- In2Ga4AsSb5 (P3m1), Sn substituting for Sb (site 3 of 5), 1 in 15: BEEF-vdW (remark: doubtful: it includes the strain energy of another functional's geometry) substitution energy E_sub 0.77 eV
- Ga6PAs5 (Pm), Sn incorporated on the As sublattice (Sn(As)) (site 3 of 5), sublattice concentration 1/10: PET-OMat-S (machine-learned potential) substitution energy E_sub 1.44 eV
- PtZn7 (Fm-3m), Au incorporated on the Pt sublattice (Au(Pt)), sublattice concentration 1/4: PET-OMat-S (machine-learned potential) substitution energy E_sub 0.96 eV
- TiAl3-type Pd3In, Pb incorporated on the In sublattice (Pb(In)), sublattice concentration 1/8: PET-MAD-S 1.6 (machine-learned potential) substitution energy E_sub 0.78 eV
- B2 CoAl (Pm-3m), Cd substituting for Al, 1 in 16: PBEsol substitution energy E_sub 2.46 eV
- CaIrB (C2/m), Sr substituting for Ca, 1 in 12: PBEsol substitution energy E_sub 0.10 eV
- Nb3S4 (P63/m), Br incorporated on the S sublattice (Br(S)) (6-fold site), sublattice concentration 1/16: MACE-MPA-0 (machine-learned potential) substitution energy E_sub 1.95 eV
- Yb4Rh7Sb6 (Im-3m), Pb substituting for Sb, 1 in 24: optB86b-vdW (remark: doubtful: it includes the strain energy of another functional's geometry) substitution energy E_sub 1.03 eV